Simulation summary

CH2NC on the Al/Ir-terminated (110) surface of IrAl by rev-vdW-DF2 (remark: this method missed its lab check) => formation energy referenced to gas-phase CH4, NH3 and H2 3.05 eV
tantalum vacancy in amorphous TaB2, mean over sites by PBEsol on r2SCAN geometries (remark: not checked against measurements; a learned potential made the glass; sites were chosen for an easy hop of the host's atom) => vacancy formation energy relative to bulk Ta 2.77 eV
BN adsorbed on the Rh (211) facet by r2SCAN+rVV10//rev-vdW-DF2 (remark: the same calculation in rev-vdW-DF2 missed its lab check; the slab's lower magnetic state isn't used) => formation energy referenced to gas-phase BH3, NH3 and H2 -2.02 eV
near-interface hydrogen interstitial in SiO2/Si(001) model 2, 0.1 Å into the Si from interface 2, bonded to 2 Si at charge +1, bonded to 1 Si at charge -1, Fermi level at the VBM of Si, against H2 molecules by HISS (remark: one site in one model; not checked against measurements) => E_f (q = +1) 0.07 eV, E_f (q = 0) 0.84 eV, E_f (q = -1) 2.39 eV
B2 adsorbed on RhSi(011) (MnP type, b < a < c setting) with Si termination by optB88-vdW//rev-vdW-DF2 (remark: the same calculation in rev-vdW-DF2 missed its lab check) => formation energy (reference species: BH3(g), H2(g)) -0.39 eV
V_O defect in the interface region of a-HfO2 on a-InGaZnO4, 2.7 Å into the amorphous InGaZnO4 from interface 1, at a site bonded to 1 Ga + 1 In + 1 Zn, Fermi level at the VBM of amorphous InGaZnO4, against O2 molecules by HISS (remark: one site in one model; not checked against measurements) => E_f (q = +1) 0.25 eV, E_f (q = 0) 3.38 eV
nitrogen-on-oxygen substitutional defect in In2O3 (amorphous), at an O site originally bonded to In at 2.15 Å, In at 2.17 Å, In at 2.20 Å, In at 2.33 Å, Fermi level at the conduction band minimum, against ½N2 and ½O2 by HISS (remark: a learned potential made the glass; not checked against measurements, and a related check on crystals missed; one site in one model) => E_f (q = +1) 5.89 eV, E_f (q = -1) 3.83 eV
SiHCl2 adsorbed on Si-terminated tetragonal MoSi2(112) by RPBE//rev-vdW-DF2 (remark: the same calculation in rev-vdW-DF2 missed its lab check; some starts fell apart, so it may be short-lived) => formation energy referenced to gas-phase HCl, SiH4 and H2 -1.91 eV
cyclo[C(CHC)CHCHCHCH] adsorbed on Ru(0001) precovered with 2.0 CN per nm², 1.02 nm² cell by r2SCAN+rVV10//rev-vdW-DF2 (remark: the same calculation in rev-vdW-DF2 missed its lab check on clean surfaces) => formation energy (reference species: CH4(g), H2(g)) 6.28 eV, coverage-induced change in adsorption energy from the clean surface (positive if weaker) -0.01 eV
Co(CO) on the Al/Co-terminated (110) surface of CoAl by rev-vdW-DF2 (remark: this method missed its lab check) => energy of formation from Co(s), CH4(g), H2O(g) and H2(g) 1.94 eV
TiHCl on the N/Ti-terminated (100) surface of TiN by rev-vdW-DF2 (remark: this method missed its lab check) => formation energy from bulk Ti and gaseous HCl -1.72 eV
interstitial Cl in amorphous InGaZnO4 of low density (5.53 g/cm³), at a site where it rests at charge -1 as a chloride ion, with Cl bonded to Zn at 2.30 Å, Zn at 2.51 Å, In at 2.77 Å, Fermi level at the conduction band minimum, against ½Cl2 by DFT-r2SCAN (remark: a learned potential made the glass; not checked against measurements; one site in one model) => E_f (q = -1) -0.62 eV
an interstitial N2 molecule in amorphous In-Zn oxide (In:Zn = 1:3), at a site beside a void where it rests at charge 0 as an N2 molecule, with N bonded to no metal, and N bonded to no metal, Fermi level at the conduction band minimum, against N2 gas by HSE06 (relaxed in HSE06) (remark: a learned potential made the glass; not checked against measurements; without dispersion; one site in one model) => E_f (q = 0) 1.72 eV
SiI2CH3 adsorbed on Si-terminated C54-TiSi2(111) by optB88-vdW//rev-vdW-DF2 (remark: the same calculation in rev-vdW-DF2 missed its lab check) => formation energy (gas-phase reference states: CH4, SiH4, HI, H2) -2.37 eV
O2 molecule at an interstitial site in amorphous InGaZnO with an In:Ga:Zn ratio of 2:1:2, at a site beside a void where it rests at charge 0 as a triplet O2 molecule, with O bonded to no metal, and O bonded to Zn at 2.32 Å, Fermi level at the conduction band minimum, against O2 gas by HSE06 (relaxed in HSE06) (remark: a learned potential made the glass; not checked against measurements, and a related check on crystals missed; without dispersion; one site in one model) => E_f (q = 0) 1.40 eV, E_f (q = -2) 0.07 eV
CF2C(O)CC(O)O adsorbed on the Cu (111) facet by optB88-vdW//rev-vdW-DF2 (remark: the same calculation in rev-vdW-DF2 missed its lab check) => formation energy (gas-phase reference states: H2O, CH4, HF, H2) 8.88 eV
N on O's site in amorphous In-Zn oxide (In:Zn = 5:1), at an O site originally bonded to Zn at 1.86 Å, Zn at 1.98 Å, In at 2.04 Å, Fermi level at the conduction band minimum, against ½N2 and ½O2 by DFT-HSE06 (remark: a learned potential made the glass; not checked against measurements, and a related check on crystals missed; a single hole may be bound too weakly; one site in one model) => E_f (q = 0) 4.37 eV
V_OH defect (one H inside an O vacancy) in a-In-Ga-Zn-O with In:Ga:Zn = 1:3:2, mean over sites, Fermi level at the conduction band minimum, against ½O2 and ½H2 by DD-PBE0 (remark: a learned potential made the glass; not checked against measurements) => E_f (q = +1) 4.31 eV
CoHCl adsorbed on Co(0001) by r2SCAN+rVV10//rev-vdW-DF2 (remark: the same calculation in rev-vdW-DF2 missed its lab check) => formation energy from bulk Co and gaseous HCl -1.01 eV
acac adsorbed on Ir(111), acac: acetylacetonate by r2SCAN+rVV10//rev-vdW-DF2 (remark: the same calculation in rev-vdW-DF2 missed its lab check) => formation energy referenced to gas-phase CH4, H2O and H2 4.54 eV
Ru(PF3)3 adsorbed on Ru/Si-terminated CsCl-type RuSi(110) by RPBE//rev-vdW-DF2 (remark: the same calculation in rev-vdW-DF2 missed its lab check) => energy of formation from Ru(s), HF(g), PH3(g) and H2(g) -4.81 eV
O2 molecule at an interstitial site in amorphous InGaZnO with an In:Ga:Zn ratio of 3:1:2, at a site beside a void where it rests at charge 0 as a triplet O2 molecule, with O bonded to Zn at 2.45 Å, and O bonded to no metal, Fermi level at the conduction band minimum, against O2 gas by HSE06 (relaxed in HSE06) (remark: a learned potential made the glass; not checked against measurements, and a related check on crystals missed; without dispersion; one site in one model) => E_f (q = 0) 1.21 eV, E_f (q = -2) 0.67 eV
N-vacancy defect near the interface between Al2O3 and GaN(0001), 6.1 Å into the GaN from interface 2, the N face, (000-1), of GaN against Al2O3, at a site bonded to 4 Ga, Fermi level at the VBM of GaN, against N2 molecules by DFT-r2SCAN (remark: one site in one model; not converged with the cell's size; not checked against measurements) => E_f (q = +3) 1.65 eV
ring-C6 adsorbed on Si-terminated NiSi2(111), ring-C6: a ring of bare carbon atoms by r2SCAN+rVV10//rev-vdW-DF2 (remark: the same calculation in rev-vdW-DF2 missed its lab check; the surface itself rearranges) => formation energy (reference species: CH4(g), H2(g)) 15.25 eV
one added water molecule (whole or as two hydroxyls) in amorphous In-Zn oxide (In:Zn = 1:2), at a site beside a void where it rests at charge 0 as two hydroxyls, with O bonded to Zn at 1.99 Å, Zn at 2.14 Å, In at 2.27 Å, and O bonded to Zn at 2.09 Å, In at 2.17 Å, Fermi level at the conduction band minimum, against water vapour by DFT-HSE06 (remark: a learned potential made the glass; not checked against measurements, and a related check on crystals missed; without dispersion; one site in one model) => E_f (q = 0) -1.37 eV
one N atom replacing one O atom in amorphous Ga-Zn oxide (Ga:Zn atomic ratio 2:1), at an O site originally bonded to Ga at 1.85 Å, Ga at 2.03 Å, Zn at 2.12 Å, Zn at 2.15 Å, Fermi level at the conduction band minimum, against ½N2 and ½O2 by DFT-HSE06 (remark: a learned potential made the glass; not checked against measurements, and a related check on crystals missed; one site in one model) => E_f (q = -1) 3.23 eV
O-site F dopant in amorphous InGaZnO (In/Ga/Zn = 1/1/2), at an O site originally bonded to In at 2.04 Å, Zn at 2.07 Å, Zn at 2.10 Å, In at 2.17 Å, Fermi level at the conduction band minimum, against ½F2 and ½O2 by HSE06 (relaxed in HSE06) (remark: a learned potential made the glass; not checked against measurements; one site in one model) => E_f (q = +1) -0.79 eV, E_f (q = -1) -0.58 eV
one added water molecule (whole or as two hydroxyls) in amorphous Ga-Zn oxide (Ga:Zn = 1:1), at a site beside a void where it rests at charge 0 as two hydroxyls, with O bonded to Ga at 1.88 Å, Ga at 1.98 Å, and O bonded to Ga at 2.00 Å, Ga at 2.14 Å, Ga at 2.20 Å, Fermi level at the conduction band minimum, against water vapour by DFT-HSE06 (remark: a learned potential made the glass; not checked against measurements, and a related check on crystals missed; without dispersion; one site in one model) => E_f (q = 0) -0.27 eV
CH3CH2CHC adsorbed on Sc/Si-terminated ScSi(010) (axes c < a < b) by RPBE//rev-vdW-DF2 (remark: the same calculation in rev-vdW-DF2 missed its lab check; the program warned about an electronic state) => formation energy (reference species: CH4(g), H2(g)) 4.66 eV
Si on C's site near the interface of SiO2 on 4H-SiC(11-20), 3.7 Å into the 4H-SiC from interface 2, at a site bonded to 4 Si, Fermi level at the VBM of 4H-SiC, against Si and graphite by DFT-r2SCAN (remark: one site in one model; includes a wider rearrangement of the stack; not converged with the cell's size; not checked against measurements) => E_f (q = +1) 3.35 eV
Ni(CO) adsorbed on Ni/Si-terminated NiSi(111) precovered with 13.0 Si per nm², 1.16 nm² cell by optB88-vdW//rev-vdW-DF2 (remark: the same calculation in rev-vdW-DF2 missed its lab check on clean surfaces) => energy of formation from Ni(s), CH4(g), H2O(g) and H2(g) 1.03 eV, coverage-induced change in adsorption energy from the clean surface (positive if weaker) 0.69 eV
NH2 adsorbed on the Mo(110) surface precovered with 1.7 × 10^14 C6H6/cm², 1.75 nm² cell by optB88-vdW//rev-vdW-DF2 (remark: the same calculation in rev-vdW-DF2 missed its lab check on clean surfaces) => formation energy (reference species: NH3(g), H2(g)) -1.18 eV